Computed values

1. EtCp adsorbed on Rh(100): rev-vdW-DF2 nearest surface Rh distance from adsorbate C 2.13 angstrom, d_max(C-C) within the adsorbate 1.54 angstrom